We ran r2SCAN molecular dynamics on a primary knock-on oxygen atom in HfO2 (baddeleyite-type monoclinic cell, a < b < c, β = 99°, recoil atom bonded to 3 Hf, 192-atom supercell at 0 K, PKA direction [-0.48 0.21 1], 46° off the direction to a bonded neighbour, impact parameter 1.1 Å to the O atom 2.5 Å ahead, single trajectory, PKA energy 88.7 eV) (remark: the pseudopotentials are a few % off in the closest collision) and found that its distance of the primary knock-on atom (PKA) from its initial position at 2.41 fs is 0.78 angstrom, its distance of the primary knock-on atom (PKA) from its initial position at 3.82 fs is 1.21 angstrom, its distance of the primary knock-on atom (PKA) from its initial position at 5.65 fs is 1.76 angstrom, its distance of the primary knock-on atom (PKA) from its initial position at 8.3 fs is 2.52 angstrom, its distance of the primary knock-on atom (PKA) from its initial position at 12.55 fs is 3.15 angstrom and its distance of the primary knock-on atom (PKA) from its initial position at 18.33 fs is 3.75 angstrom.